DFT results

AM05 run on ZrMoMgC (P63mc) finished: density of states within about 0.4 eV of the Fermi level = 0.717 states/eV per atom
OFR2 run on MnFePtNi₃ (Pmmm), (1+1) SL finished: density of states within about 0.4 eV of the Fermi level = 1.024 states/eV per atom, spin polarisation near the Fermi level = -35.11 %, largest spin moment on one atom = 3.457 μB